Crystal, Space group, System, expt., Method, Result
6H-ZnS, -, pressure: 4.5 GPa, "ZnS (6H, P63mc) at ambient pressure: band gap = 3.84 eV", HSE06 hybrid DFT, theoretical band gap E_g 3.57 eV
LaLuV2O8, I-4m2, -, -, MS0, theoretical E_g (direct) 3.363 eV